Simulation summary

[PBEsol] PtCuAl2 (No. 139): θD from the mean sound velocity = 273.2 K
[PBEsol] KIrTe2 (P63/mmc): θD from the mean sound velocity = 196.4 K
[PBEsol] Lu2Sc2InN5 (No. 160): θD from the mean sound velocity = 560.1 K
[r2SCAN] RbTe (No. 55): θD from the mean sound velocity = 137.4 K
[SOGGA] Ba3Se2Te (P-3m1): θD from the mean sound velocity = 199.0 K
[PBEsol] Be5S4Te (I-4m2): θD from the mean sound velocity = 564.4 K
[PBEsol] Pb2SiGe3 (Cm): θD from the mean sound velocity = 221.7 K
[GAM] CuAgCdSnS4 (I-4): θD from the mean sound velocity = 240.3 K
[PBEsol] NbRuPt2 (No. 123): θD from the mean sound velocity = 419.2 K
[PBEsol] Cd2HgZnTe4 (No. 38): θD from the mean sound velocity = 164.7 K
[PBEsol] ordered Cs0.5K1.5S (No. 115): θD from the mean sound velocity = 175.6 K
[HSE06] YAlCO (P63mc): θD from the mean sound velocity = 688.3 K
[PET-MAD-S 1.6 (machine-learned potential)] Ga5N4P (Imm2): θD from the mean sound velocity = 556.7 K
[PBEsol] BaMgAsBr (No. 129): θD from the mean sound velocity = 214.0 K
[PBEsol] TaAlRu3 (No. 63): θD from the mean sound velocity = 422.5 K
[HSE06] LaNi4Zn (No. 65): θD from the mean sound velocity = 346.4 K